DFT results

| Crystal | Space group | Case | Functional | Remark | Result |
|---|---|---|---|---|---|
| MgO | Fm-3m | Pd on Mg's site, net spin 0 μB at charge +2 and 1 μB at charge +1 | DD-r2SCAN | such values missed their lab check | relaxation energy (charge +2, from the geometry of charge +1) 1.53 eV; Huang Rhys factor (charge +2, from the geometry of charge +1) 21; effective phonon energy (charge +2, along the +2/+1 configuration coordinate) 69 meV; relaxation energy (charge +1, from the geometry of charge +2) 1.67 eV; Huang Rhys factor (charge +1, from the geometry of charge +2) 23; effective phonon energy (charge +1, along the +2/+1 configuration coordinate) 67 meV |
| amorphous In-Ga oxide (In:Ga = 1:2) | - | O vacancy holding one H (charge +1) | r2SCAN | not checked against measurements; a learned potential made the glass; with the core hole its sign may differ; some sites aren't minima in HSE06; some sites include a lasting rearrangement of the glass | scatter (1σ) of the initial-state O 1s binding-energy shift (among 24 sites, each averaged over the O within 4 Å of the defect, relative to the same atoms without it) 0.09 eV |
| hydroxylated wurtzite ZnO(0001) (5.6 bridging OH nm⁻²) | - | reaction O-GaCl2* + H2O → O-GaCl(OH)* + HCl (co-reactant's ligand exchange; following O-H* + GaCl3 → O-GaCl2* + HCl; the grafted Ga is bonded to one O and one OH of the surface), slab model with a 1.08 nm² lateral cell | r2SCAN+rVV10 | the polar slab has an unscreened field; the reference surface relaxed to a lower form; the saddle covers only part of the step | lower bound on the transition state's imaginary frequency 210 cm-1 |
| nitrogen vacancy near the Si₃N₄/Si(111) interface | - | 5.4 Å deep in the a-Si₃N₄ layer measured from interface 1, bonded to 3 Si | HISS | one site in one model; one charge is only metastable; the same calculation in HSE06 missed its lab check | transition level above valence band of Si (+1/0) 1.45 eV |